{"formula": "slab model of the orthorhombic Pca21 ZrO2 (011) surface (free-standing, 8 cation layers)", "case": "polar axis along c, under +1.5% biaxial strain, clean surfaces labeled by the as-cut polarization", "xc": "r2SCAN+rVV10", "remark": "not checked against measurements; the film left that phase as it relaxed, and what it became depends on the search", "cation sublattice layer spacing L1–L2 (L1 at the positive face of the polarization P) [Å]": 1.076, "cation sublattice layer spacing L2–L3 (L1 at the positive face of the polarization P) [Å]": 2.531, "cation sublattice layer spacing L3–L4 (L1 at the positive face of the polarization P) [Å]": 1.218, "cation sublattice layer spacing L4–L5 (L1 at the positive face of the polarization P) [Å]": 2.442, "cation sublattice layer spacing L5–L6 (L1 at the positive face of the polarization P) [Å]": 1.219, "cation sublattice layer spacing L6–L7 (L1 at the positive face of the polarization P) [Å]": 2.531}
{"formula": "a free-standing (110) film of 8 cation layers cut from polar orthorhombic (Pca21) Hf0.5Zr0.5O2", "case": "polar axis c, Hf and Zr in alternate planes, with 3 NH3 taken up on each face per 37 Å² cell", "xc": "r2SCAN+rVV10", "remark": "not checked against measurements", "out-of-plane distance between metal-ion layers 1 and 2, numbered from each free surface and averaged over the two [Å]": 1.488, "out-of-plane distance between metal-ion layers 2 and 3, numbered from each free surface and averaged over the two [Å]": 2.099, "out-of-plane distance between metal-ion layers 3 and 4, numbered from each free surface and averaged over the two [Å]": 1.555, "out-of-plane distance between metal-ion layers 4 and 5, numbered from each free surface and averaged over the two [Å]": 2.074}
{"formula": "isolated slab of 6 cation layers cut parallel to the (-201) plane of β-Ga2O3 (space group C2/m)", "case": "indexed on a 12.2 × 3.0 × 5.8 Å cell, 2×1 cell, with 1 × (3 O replaced by 2 N) on each face per 45 Å² cell", "xc": "r2SCAN+rVV10", "remark": "not checked against measurements", "out-of-plane distance between metal-ion layers 1 and 2, numbered from each free surface and averaged over the two [Å]": 1.707, "out-of-plane distance between metal-ion layers 2 and 3, numbered from each free surface and averaged over the two [Å]": 2.792, "out-of-plane distance between metal-ion layers 3 and 4, numbered from each free surface and averaged over the two [Å]": 1.876}
{"formula": "freestanding (112)-oriented tetragonal HfO2 (P42/nmc) thin film with a thickness of 3 cation layers", "case": "indices based on a 3.6 × 3.6 × 5.2 Å unit cell, bare surfaces, symmetry preserved", "xc": "r2SCAN+rVV10", "remark": "not checked against measurements; keeps its phase only while its symmetry is held", "out-of-plane distance between metal-ion layers 1 and 2, numbered from each free surface and averaged over the two [Å]": 1.690}
{"formula": "free-standing GeO2 in the rutile structure (P42/mnm, (110) slab, thickness = 4 cation layers)", "case": "2×1 cell, with 2 × (O replaced by 2 F) on each face per 36 Å² cell", "xc": "r2SCAN+rVV10", "remark": "not checked against measurements", "out-of-plane distance between metal-ion layers 1 and 2, numbered from each free surface and averaged over the two [Å]": 3.122, "out-of-plane distance between metal-ion layers 2 and 3, numbered from each free surface and averaged over the two [Å]": 3.108}
{"formula": "a free-standing (110) film of 4 cation layers cut from rutile (P42/mnm) SnO2", "case": "2×1 cell, with 2 × (O replaced by NH) on each face per 43 Å² cell", "xc": "r2SCAN+rVV10", "remark": "not checked against measurements", "out-of-plane distance between metal-ion layers 1 and 2, numbered from each free surface and averaged over the two [Å]": 3.376, "out-of-plane distance between metal-ion layers 2 and 3, numbered from each free surface and averaged over the two [Å]": 3.359}
{"formula": "a free-standing (100) film of 3 cation layers cut from body-centred tetragonal (P42/mnm) GaN", "case": "indexed on a 5.5 × 5.5 × 3.2 Å cell, bare", "xc": "r2SCAN+rVV10", "remark": "not checked against measurements", "out-of-plane distance between metal-ion layers 1 and 2, numbered from each free surface and averaged over the two [Å]": 2.590}
{"formula": "(10-10)-cut slab of B4 (wurtzite, P63mc) AlN with 7 cationic layers and vacuum on both sides", "case": "adsorbate-free", "xc": "r2SCAN+rVV10", "remark": "not checked against measurements", "out-of-plane distance between metal-ion layers 1 and 2, numbered from each free surface and averaged over the two [Å]": 2.614, "out-of-plane distance between metal-ion layers 2 and 3, numbered from each free surface and averaged over the two [Å]": 2.676, "out-of-plane distance between metal-ion layers 3 and 4, numbered from each free surface and averaged over the two [Å]": 2.684}
{"formula": "freestanding anatase-phase (I41/amd) TiO2 nanosheet with (101) faces and 4 cation layers", "case": "both faces substituted, each with 2 × (NH instead of O) per 39 Å², 2×1 cell", "xc": "r2SCAN+rVV10", "remark": "not checked against measurements", "out-of-plane distance between metal-ion layers 1 and 2, numbered from each free surface and averaged over the two [Å]": 3.467, "out-of-plane distance between metal-ion layers 2 and 3, numbered from each free surface and averaged over the two [Å]": 3.492}
{"formula": "unsupported MgO(110) film (NaCl structure, Fm-3m, 10 cation layers)", "case": "2 adsorbed NH3 per face in a 2×2 cell (50 Å²)", "xc": "r2SCAN+rVV10", "remark": "not checked against measurements", "out-of-plane distance between metal-ion layers 1 and 2, numbered from each free surface and averaged over the two [Å]": 1.441, "out-of-plane distance between metal-ion layers 2 and 3, numbered from each free surface and averaged over the two [Å]": 1.493, "out-of-plane distance between metal-ion layers 3 and 4, numbered from each free surface and averaged over the two [Å]": 1.479, "out-of-plane distance between metal-ion layers 4 and 5, numbered from each free surface and averaged over the two [Å]": 1.481, "out-of-plane distance between metal-ion layers 5 and 6, numbered from each free surface and averaged over the two [Å]": 1.481}
{"formula": "a free-standing (01-11) film of 6 cation layers cut from hexagonal (P-3m1) La2O3", "case": "indexed on a 3.9 × 3.9 × 6.1 Å cell, bare", "xc": "r2SCAN+rVV10", "remark": "not checked against measurements", "out-of-plane distance between metal-ion layers 1 and 2, numbered from each free surface and averaged over the two [Å]": 2.921, "out-of-plane distance between metal-ion layers 2 and 3, numbered from each free surface and averaged over the two [Å]": 2.990, "out-of-plane distance between metal-ion layers 3 and 4, numbered from each free surface and averaged over the two [Å]": 2.955}
{"formula": "free-standing α-Al2O3(01-12) thin film (corundum, R-3c, 8 cation layers)", "case": "orientation given for a 4.8 × 4.8 × 13.0 Å bulk cell, each surface carrying 1 adsorbed HF per 24 Å²", "xc": "r2SCAN+rVV10", "remark": "not checked against measurements", "out-of-plane distance between metal-ion layers 1 and 2, numbered from each free surface and averaged over the two [Å]": 1.426, "out-of-plane distance between metal-ion layers 2 and 3, numbered from each free surface and averaged over the two [Å]": 2.073, "out-of-plane distance between metal-ion layers 3 and 4, numbered from each free surface and averaged over the two [Å]": 1.411, "out-of-plane distance between metal-ion layers 4 and 5, numbered from each free surface and averaged over the two [Å]": 2.058}